Simulation summary

r²SCAN+rVV10 run on otherwise H-passivated Si(001)-(2×1) surface, band of the Ge-H stretch of GeH bonded to Ge and two Si (one mode per cell) at the reacting site after the step SiH4(g) → SiH3* + H* (at the two atoms of one dimer (bare Ge and bare Ge)), simulation cell of 2.4 nm² (remark: not checked against measurements; this method's intensities are noisy on Si and Ge, and weak ones by twofold or more; the product may have lower forms) finished: IR intensity per cell from the dynamic dipole normal to the surface = 23 km/mol
PBEsol run on α-cristobalite SiO2(101) slab bearing 4.9 single silanols (≡Si-OH) per square nanometer of surface, band of the bend of CH bonded to two C and Hf (mixed with the rock of CH3 bonded to N; the 2nd highest in wavenumber of 5 such; 2 modes per cell) at the reacting site before the step O-Hf(C5H5)(NMe2)2* → O-HfH(C5H5)(NMe2)* + MeN=CH2 (earlier: HfCp(NMe2)3 binds at O-H and loses NMe2 as HNMe2), simulation cell of 1.6 nm² (remark: not checked against measurements) finished: IR intensity per cell from the dynamic dipole normal to the surface = 0.8 km/mol